formula & symmetry & system & functional & result \\
\hline
hexagonal Zr$_5$As$_3$O & P6$_3$/mcm & - & r2SCAN & bulk modulus B 154 GPa \\
majindeite (Mg$_2$Mo$_3$O$_8$) & - & - & r2SCAN+U+rVV10 & modulus of rigidity (G) 85 GPa; modulus of elasticity 221 GPa \\
rhombohedral GdCd$_7$Zn$_8$AsTe$_7$Se$_8$ (11-23) surface & R3m & - & r2SCAN+rVV10 & specific surface energy 0.64 J m⁻² \\
GaBO3 & P6322 & (10-12) surface & r2SCAN & specific surface energy 0.80 J m⁻² \\
triclinic Sr$_{15}$LaAcHf$_{15}$O$_{48}$ & P1 & - & r2SCAN0 & cell volume per atom 13.8 Å3/atom \\
NaLi12Cu5Sn6 & P3m1 & - & r2SCAN & ΔE$_f$ -0.30 eV/atom \\
orthorhombic PrMnB$_4$ & Pbam & - & r2SCAN & ρ 6.18 g/cm^3; formation energy with respect to competing phases 59 meV/atom; total DOS at the Fermi energy 0.25 per eV per atom \\
triclinic Sc$_7$In$_3$S$_{12}$ & P-1 & - & r2SCAN+rVV10 & area-weighted mean surface energy from the Wulff construction 0.41 J m⁻²; dominant facet family's share of the equilibrium crystal shape (ECS) area 58 %; Wulff shape flatness 2.94; elongation ratio of the Wulff shape 1.07; Wadell sphericity of the Wulff polyhedron 0.74; formation energy of a 5 nm nanoparticle -1.744 eV/atom \\